Calculated properties

crystal  symmetry  functional  result
LiCo5F12  Cmmm  r²SCAN+U  Co–F nearest-neighbor distance 1.93 Å; Li–F nearest-neighbor distance 2.04 Å
francium cobalt americium selenide FrCoAmSe3  Cmcm  r²SCAN+rVV10  Co–Se nearest-neighbor distance 2.41 Å; Am–Se nearest-neighbor distance 2.87 Å; Fr–Se nearest-neighbor distance 3.64 Å
intermetallic Mg2Ga6Al  Amm2  DFT (r2SCAN)  d_NN(Ga–Ga) 2.62 Å; Ga–Al nearest-neighbor distance 2.75 Å; Mg–Ga nearest-neighbor distance 2.80 Å
As4Ba10O3  I4/mmm  r²SCAN+rVV10  Ba–O nearest-neighbor distance 2.62 Å; Ba–As nearest-neighbor distance 3.26 Å
cerium yttrium nitride CeY3N4  Cmmm  DFT (r2SCAN)  Y–N nearest-neighbor distance 2.46 Å; Ce–N nearest-neighbor distance 2.47 Å
LiGeS2  P-1  DFT (r2SCAN)  Ge–S nearest-neighbor distance 2.16 Å; Li–S nearest-neighbor distance 2.59 Å
ordered ZrCu2Ga0.5Al0.5  P-3m1  DFT (r2SCAN)  Cu–Al nearest-neighbor distance 2.52 Å; Cu–Ga nearest-neighbor distance 2.53 Å; Zr–Cu nearest-neighbor distance 2.71 Å
ZnMn2(PO4)2·H2O  P2_1/c  r²SCAN+U  H–O nearest-neighbor distance 0.97 Å; P–O nearest-neighbor distance 1.54 Å; Zn–O nearest-neighbor distance 1.95 Å; Mn–O nearest-neighbor distance 2.14 Å
scandium zirconium telluride ScZr4Te8  R-3m  r²SCAN+rVV10  Sc–Te nearest-neighbor distance 2.87 Å; Zr–Te nearest-neighbor distance 2.88 Å
La4IrCu  P21/m  DFT (r2SCAN)  La–Ir nearest-neighbor distance 2.79 Å; La–Cu nearest-neighbor distance 2.94 Å
C17H22O5S  P1  r²SCAN+rVV10  C–H nearest-neighbor distance 1.08 Å; C–O nearest-neighbor distance 1.21 Å; d_NN(C–C) 1.39 Å; C–S nearest-neighbor distance 1.83 Å
lanthanum iridium arsenide LaIrAs  P6_3/mmc  DFT (r2SCAN)  Ir–As nearest-neighbor distance 2.46 Å; La–Ir nearest-neighbor distance 3.25 Å
AsLaNiO  P4/nmm  DFT (r2SCAN)  Ni–As nearest-neighbor distance 2.33 Å; La–O nearest-neighbor distance 2.38 Å
Ca5F2N4Ti  Amm2  DFT (r2SCAN)  Ti–N nearest-neighbor distance 1.94 Å; Ca–N nearest-neighbor distance 2.23 Å; Ca–F nearest-neighbor distance 2.33 Å
BCu2Se4Sr  I-42m  DFT (r2SCAN)  B–Se nearest-neighbor distance 2.06 Å; Cu–Se nearest-neighbor distance 2.48 Å; Sr–Se nearest-neighbor distance 3.08 Å
ruthenium gallium boride Ru2GaB  Cmcm  DFT (r2SCAN)  Ru–B nearest-neighbor distance 2.16 Å; Ga–B nearest-neighbor distance 2.36 Å
cesium rubidium vanadium chloride CsRb2VCl6  P2_1/m  r²SCAN+U+rVV10  V–Cl nearest-neighbor distance 2.38 Å; Rb–Cl nearest-neighbor distance 3.20 Å; Cs–Cl nearest-neighbor distance 3.31 Å
ScPd4Zn3  R-3m  DFT (r2SCAN)  Pd–Zn nearest-neighbor distance 2.56 Å; Sc–Pd nearest-neighbor distance 2.72 Å
intermetallic LaFeGa4  Cmcm  DFT (r2SCAN)  Fe–Ga nearest-neighbor distance 2.38 Å; d_NN(Ga–Ga) 2.56 Å; La–Ga nearest-neighbor distance 3.07 Å
C10H20N4O6  P2_1/c  r²SCAN+rVV10  H–N nearest-neighbor distance 1.01 Å; H–O nearest-neighbor distance 1.05 Å; C–H nearest-neighbor distance 1.08 Å; C–O nearest-neighbor distance 1.23 Å; C–N nearest-neighbor distance 1.34 Å
F5SbZn  Cc  DFT (r2SCAN)  Zn–F nearest-neighbor distance 1.94 Å; Sb–F nearest-neighbor distance 1.98 Å
Bi2Pb5Po2S6  P-3m1  r²SCAN+rVV10  Pb–S nearest-neighbor distance 2.97 Å; Bi–S nearest-neighbor distance 3.01 Å; Bi–Po nearest-neighbor distance 3.09 Å
cesium silver neptunium iodide Cs2AgNpI6  P-3m1  r²SCAN+rVV10  Ag–I nearest-neighbor distance 3.05 Å; Np–I nearest-neighbor distance 3.09 Å; Cs–I nearest-neighbor distance 4.19 Å
intermetallic Ba3Au3Sn8  C2/m  DFT (r2SCAN)  Au–Sn nearest-neighbor distance 2.71 Å; d_NN(Sn–Sn) 2.92 Å; Ba–Sn nearest-neighbor distance 3.50 Å
intermetallic BaCoGa4  Pmma  DFT (r2SCAN)  Co–Ga nearest-neighbor distance 2.28 Å; Ba–Ga nearest-neighbor distance 3.34 Å
intermetallic TaV2Co5  I4/mmm  DFT (r2SCAN)  V–Co nearest-neighbor distance 2.44 Å; d_NN(Co–Co) 2.55 Å; Ta–Co nearest-neighbor distance 2.55 Å
TmSc2In3Te6  C2/m  r²SCAN+rVV10  Sc–Te nearest-neighbor distance 2.95 Å; Tm–Te nearest-neighbor distance 3.02 Å; In–Te nearest-neighbor distance 3.30 Å
zirconium tin boride Zr3SnB  Cmcm  DFT (r2SCAN)  Zr–B nearest-neighbor distance 2.38 Å; Zr–Sn nearest-neighbor distance 3.01 Å
intermetallic Ti2PdZn3  Fmmm  DFT (r2SCAN)  d_NN(Zn–Zn) 2.47 Å; Pd–Zn nearest-neighbor distance 2.54 Å; d_NN(Ti–Ti) 2.62 Å
iron titanium oxide Fe13Ti7O30  P1  r²SCAN+U  Ti–O nearest-neighbor distance 1.83 Å; Fe–O nearest-neighbor distance 1.89 Å
intermetallic Nb4Rh5Zn  P4/mmm  DFT (r2SCAN)  Rh–Zn nearest-neighbor distance 2.61 Å; Nb–Rh nearest-neighbor distance 2.74 Å
cesium silver hydride CsAgH2  I-42d  DFT (r2SCAN)  Ag–H nearest-neighbor distance 1.86 Å; Cs–H nearest-neighbor distance 3.45 Å